RbCuHF$_6$ in P1
functional: r2SCAN
energy above hull (E$_{hull}$): 39 meV atom⁻¹
E$_{coh}$: 3.17 eV/atom
D$_{calc}$: 3.35 g/cm³

Rb3WF6 in P4/mnc
functional: r2SCAN+U
energy above hull (E$_{hull}$): 13 meV atom⁻¹
D$_{calc}$: 4.69 g/cm³